Simulation summary

crystal; system; method; remark; result
TiN (100), bare; "reaction [C6H6N]* + WCl5 → Cl* + [C6H6N]WCl4 at a full inhibitor layer of aniline (bound by aniline → C6H6N* + ½ H2; 4.5 per nm²), supercell area 1.78 nm², p_gas = 10 Pa"; transition-state theory on r²SCAN+rVV10; "not checked against measurements; from a constrained structure, not a true saddle; in the adsorbed product the ligand only bridges to the surface; the top may be a constrained point on the way into the layer; with estimated vibrations"; log kb (base 10, backward reaction, s⁻¹) at 400 °C -7.1
Ru(0001) (clean surface); "reaction Ru(acac)3 → C15H20O6Ru* + H* (by C-H scission; Ru(acac)3 = tris(acetylacetonato)ruthenium) at a full inhibitor layer of butanethiol (bound by BuSH → C4H9S* + ½ H2; 5.7 per nm²), less one molecule per cell,, supercell area 1.57 nm², p_gas = 10 Pa"; transition-state theory on optB88-vdW//r²SCAN+rVV10; "not checked against measurements; a product has no bond to the surface, and might desorb; with estimated vibrations"; log kb (base 10, backward reaction, s⁻¹) at 250 °C 3.7
hydroxylated wz-ZnO(0001) slab with a bridging OH surface density of 5.6 nm⁻²; "reaction MoCl5 → MoCl4* + Cl* at a full inhibitor layer of aniline (bound by aniline + OH* → C6H6N* + H2O; 4.9 per nm²), less one molecule per cell,, supercell area 1.44 nm², p_gas = 10 Pa"; transition-state theory on r²SCAN+rVV10; "not checked against measurements; from a constrained structure, not a true saddle; in the adsorbed product the ligand only bridges to the surface; other bonds change too; the inhibitors move aside, over an unknown barrier; the polar slab has an unscreened field; the top may be a constrained point on the way into the layer; the top of the way in, as none of the reaction's own was located; with estimated vibrations"; log kb (base 10, backward reaction, s⁻¹) at 400 °C 8.8
amorphous HfO2 with 6.7 OH per nm²; "reaction C5H9O2* + H2O → tBuCOOH + OH* at a full inhibitor layer of pivalic acid (bound by tBuCOOH + OH* → C5H9O2* + H2O; 3.3 per nm²), 1.19 nm² cell, gas at 10 Pa"; transition-state theory on HSE06-D3(BJ)//r²SCAN+rVV10; "r2SCAN+rVV10 missed its lab check on layers' densities and losses; a higher saddle may lie on the way; one patch of a glass that a learned potential made"; "log kb (base 10, backward reaction, s⁻¹) at 250 °C 10.9; lg of the reactive collision probability at the surface at 250 °C -6.4"
a-Si3N4 slab terminated by NH2 (4.3 nm⁻²) and NH (4.3 nm⁻²); "reaction [C2H5S2]* + Ru(tmm)(CO)3 → [C2H5S2]Ru(tmm)(CO)2* + CO (Ru(tmm)(CO)3 = tricarbonyl(trimethylenemethane)ruthenium) at a full inhibitor layer of 1,2-ethanedithiol (bound by ethanedithiol + NH2* → C2H5S2* + NH3; 3.4 per nm²), less one molecule per cell,, supercell area 1.16 nm², p_gas = 10 Pa"; transition-state theory on HSE06-D3(BJ)//r²SCAN+rVV10; "not checked against measurements; an unconfirmed saddle; its edge-sharing tetrahedra may be unusually reactive; one patch of a glass that a learned potential made; the reference layer relaxed to a lower form; the slab has a lower form; with estimated vibrations"; "log kb (base 10, backward reaction, s⁻¹) at 250 °C 3.4; lg of the reactive collision probability at the surface at 250 °C -16.0"
wurtzite CoO(0001) with 5.7 bridging OH per nm² (a model of native cobalt oxide); reaction SiMe2(NMe2)2 → SiMe2(NMe2)* + NMe2* (SiMe2(NMe2)2 = bis(dimethylamino)dimethylsilane), supercell area 1.40 nm², p_gas = 10 Pa; transition-state theory on HSE06-D3(BJ)//r²SCAN+rVV10; r2SCAN+rVV10 missed its lab check on sticking probabilities; log kb (base 10, backward reaction, s⁻¹) at 250 °C 1.3
Si(100)-(2×1), with one H on each dimer atom, carrying the product of Si-H* + Ru(dmpd)2 → Si-Ru(dmpd)* + Hdmpd (with further changes of bonds); reaction RuH(dmpd)* + H2 → RuH2* + Hdmpd, supercell area 1.18 nm², p_gas = 10 Pa; transition-state theory on r²SCAN+rVV10; "not checked against measurements; a higher saddle may lie on the way; other bonds change too; the precursor's own reaction is doubtful"; log kb (base 10, backward reaction, s⁻¹) at 250 °C 6.1
Cu(111) (clean surface); "reaction CH3O3S* → CH3O2S* + O* at a full inhibitor layer of methanesulfonic acid (bound by MeSO3H → CH3SO3* + ½ H2; 5.4 per nm²), A = 1.48 nm² per cell"; transition-state theory on optB88-vdW//r²SCAN+rVV10; "r2SCAN+rVV10 missed its lab check on layers' densities and losses; other bonds change too; the products may lie far above their lowest places; with estimated vibrations"; log kb (base 10, backward reaction, s⁻¹) at 250 °C 5.2
Mo(110) (clean surface); "reaction MoF6 → MoF4* + F* + F* at a full inhibitor layer of butylphosphonic acid (bound by BuPO3H2 → PC4H10O3* + ½ H2; 5.9 per nm²), supercell area 1.54 nm², p_gas = 10 Pa"; transition-state theory on r²SCAN+rVV10; "not checked against measurements; a higher saddle may lie on the way; an inhibitor lifts off the surface, over an unknown barrier; each molecule is taken to wait as the bound ion; from a constrained structure, not a true saddle; includes a rearrangement of the surface; the inhibitors move aside, over an unknown barrier; the top may be a constrained point on the way into the layer; with estimated vibrations"; log kb (base 10, backward reaction, s⁻¹) at 400 °C 11.7
Co(0001) (clean surface); reaction Ru(PhEt)(Et-chd) → Ru(Et-chd)* + PhEt* (Ru(PhEt)(Et-chd) = (1-ethyl-1,4-cyclohexadiene)(ethylbenzene)ruthenium), supercell area 1.47 nm², p_gas = 10 Pa; transition-state theory on rev-vdW-DF2//r²SCAN+rVV10; "this method missed its lab check on sticking probabilities; from a constrained structure, not a true saddle; with estimated vibrations"; "log kb (base 10, backward reaction, s⁻¹) at 250 °C 5.0; lg of the reactive collision probability at the surface at 250 °C 0.0"
amorphous Al2O3 with 7.2 OH per nm², carrying the product of O-H* + RuCp2 → O-Ru(C5H5)* + CpH; reaction Ru(C5H5)* + H2 → RuH(C5H5)* + H* (with that H on an atom that held the fragment), 1.11 nm² cell, gas at 10 Pa; transition-state theory on ωB97M-V//r²SCAN+rVV10; "not checked against measurements; one patch of a glass that a learned potential made; the slab has a lower form"; log kb (base 10, backward reaction, s⁻¹) at 250 °C 6.6
hydroxylated rutile SnO2(110), with 4.7 terminal OH and 4.7 bridging OH per nm²; reaction O-H* + MoCl5 → O-MoCl4* + HCl, supercell area 1.29 nm², p_gas = 10 Pa; transition-state theory on HSE06-D3(BJ)//r²SCAN+rVV10; "r2SCAN+rVV10 missed its lab check on sticking probabilities; other bonds change too; sensitive to the slab's thickness; the saddle may be that of another motion"; "log kb (base 10, backward reaction, s⁻¹) at 250 °C 10.0; lg of the reactive collision probability at the surface at 250 °C 0.0"
W(110) (clean surface); "reaction C8H18O3P* → C8H18O2P* + O* at a full inhibitor layer of octylphosphonic acid (bound by OctPO3H2 → PC8H18O3* + ½ H2; 5.4 per nm²), A = 1.48 nm² per cell"; transition-state theory on r²SCAN+rVV10; "this method missed its lab check on layers' densities and losses; an unconfirmed saddle; the products may lie far above their lowest places; the saddle covers only part of the step; with estimated vibrations"; log kb (base 10, backward reaction, s⁻¹) at 250 °C 1.4
Si0.5Ge0.5(100) with OH on the Si end and H on the Ge end of each dimer, placed on alternate sides of the row; reaction OH* + aniline → NHPh* + H2O, supercell area 1.22 nm², p_gas = 10 Pa; transition-state theory on optB88-vdW//r²SCAN+rVV10; "r2SCAN+rVV10 missed its lab check on sticking probabilities; a higher saddle may lie on the way; one random arrangement of the alloy"; log kb (base 10, backward reaction, s⁻¹) at 250 °C 0.6
hydroxylated (0001) face of hexagonal La2O3 at an areal OH density of 10.0 nm⁻²; reaction MoO2Cl2 → MoO2Cl* + Cl*, supercell area 1.20 nm², p_gas = 10 Pa; transition-state theory on rev-vdW-DF2//r²SCAN+rVV10; "this method missed its lab check on sticking probabilities; a higher saddle may lie on the way; an unconfirmed saddle; other bonds change too; the product is barely a minimum; the slab has a lower form; the surface has many forms, and lower ones may exist; with estimated vibrations"; log kb (base 10, backward reaction, s⁻¹) at 250 °C 12.3
a-InGaZnO4 with a surface OH coverage of 6.9 per nm²; reaction MoOCl4 → MoOCl3* + Cl*, supercell area 1.16 nm², p_gas = 10 Pa; transition-state theory on optB88-vdW//r²SCAN+rVV10; "r2SCAN+rVV10 missed its lab check on sticking probabilities; a higher saddle may lie on the way; one patch of a glass that a learned potential made; other bonds change too; the slab has a lower form"; log kb (base 10, backward reaction, s⁻¹) at 250 °C 10.6